Computed values

## MnTlLiBr4 in I-4
r2SCAN+U+rVV10 results
mean spins with what they induce (Mn): 5 μB

## Pd2HfF8 in C2/m
r²SCAN results
mean spins with what they induce (Pd): 2 μB

## Fe2LiRbCl8 in C2/m
r2SCAN+U+rVV10 results
mean spins with what they induce (Fe): 5 μB

## pyrochlore Ir2In2O7
r²SCAN results
mean spins with what they induce (Ir): 0.99 μB

## ZnCo2Ge in P4/mmm
r²SCAN results
mean spins with what they induce (Co): 0.60 μB

## K2CoPd2O6 in C2/m
r2SCAN+U results
mean spins with what they induce (Co): 3 μB

## VTa2F12 in P-1
r2SCAN+U+rVV10 results
mean spins with what they induce (V): 3 μB

## Sn2PdAgF11 in C2/m
r²SCAN results
mean spins with what they induce (Pd): 2 μB

## IrCr2C in P6_3/mmc
r²SCAN results
mean spins with what they induce (Cr): 1.52 μB

## ZrMnNi in Imma
r²SCAN results
mean spins with what they induce (Mn): 2.7 μB

## MnMoV2 in Fm-3m
r²SCAN results
mean spins with what they induce (V): 0.91 μB
mean spins with what they induce (Mn): 2.31 μB

## VTaO4 in C2/m
r2SCAN+U results
mean spins with what they induce (V): 2 μB

## MnAuF6 in C2/c
r2SCAN+U results
mean spins with what they induce (Mn): 3 μB
mean spins with what they induce (Au): 1 μB

## CuEuSb in P6_3/mmc
r2SCAN+U results
mean spins with what they induce (Eu): 6.99 μB

## Fe2CuCl6 in Cc
r2SCAN+U+rVV10 results
mean spins with what they induce (Cu): 1 μB

## InNi4Zr in F-43m
r²SCAN results
mean spins with what they induce (Ni): 0.06 μB